DFT results

Al4HfZr3 (Cm, #8) by r2SCAN => ⟨d⟩ from the Al site to its 2 NNs 2.637 Å